First-principles data

PaThGeTe [P4/nmm, No. 129]; r2SCAN; calculated energy band gap 0.00 eV
Rh₃BiS₆ [P3̄1c, No. 163]; HSE06; calculated energy band gap 1.20 eV